Calculated properties

* I-for-Se substitution in a freestanding 2H-phase WSe2 monolayer: r2SCAN+rVV10 stable charge state at midgap Fermi level 1 e